Within DFT (r2SCAN), the point defect Va_Zr× in trigonal Hf2ZrC3 (space group P-3m1, #164) (36-atom cell, from the pure elements) is found to have an E_f of 9.79 eV.
Within hybrid DFT (HSE06), the point defect Va_Ag× in trigonal SrLaAg2Ge2 (space group P-3m1, #164) (24-atom cell, from the pure elements) (remark: doubtful: it includes the strain energy of another functional's geometry) is found to have an E_f of 1.15 eV.